Task: estimate the DFT (PBEsol) result for the band of the antisymmetric C-H stretch of CH3 bonded to N (the lower in wavenumber of 2 such; 5 modes per cell) at the reacting site after the step O-H* + HfCp(NMe2)3 → O-Hf(C5H5)(NMe2)2* + HNMe2 on SiO2(101) (α-cristobalite, 4.9 single silanols/nm²) (1.6 nm² cell) (remark: not checked against measurements; the product may have lower forms).
Answer: IR intensity per cell with the field normal to the surface 30 km/mol

Q: What does rev-vdW-DF2 give for the band of the symmetric stretch of H bonded to B and Si (mixed with the antisymmetric stretch of H bonded to B and Si; one mode per cell) at the reacting site after the step B2H6(g) → BH3* + BH3(g) (at the two atoms of one dimer (bare Si and bare Si)) on H/Si(001)-(2×1) (fully covered apart from the reacting sites) (2.4 nm² cell) (remark: not checked against measurements; the product may have lower forms)?
A: The IR intensity per cell with the field normal to the surface is 5.7 km/mol.

Q: What does DFT (PBEsol) give for the band of the C-C stretch of CH bonded to two C and Hf (mixed with the bend of CH bonded to two C and Hf; the 2nd highest in wavenumber of 3 such; 6 modes per cell) at the reacting site after the step N-H* + Hf(MeCp)2Me(OMe) → N-Hf(MeCp)2(OMe)* + CH4 on β-Si3N4(0001) with 6.0 NH2/nm² and 6.0 NH/nm² (1.5 nm² cell) (remark: not checked against measurements; the product may have lower forms)?
A: The IR intensity per cell with the field normal to the surface is 6.0 km/mol.

Task: estimate the r2SCAN+rVV10 result for the band of the umbrella of CH3 bonded to N (mixed with the antisymmetric deformation of CH3 bonded to N; 2 modes per cell) at the reacting site after the step SiMe3(NMe2) → SiMe3* + NMe2* on adsorbate-free monoclinic HfO2(-111) (1.3 nm² cell) (remark: not checked against measurements; the product may have lower forms).
Answer: IR intensity per cell with the field normal to the surface 1.7 km/mol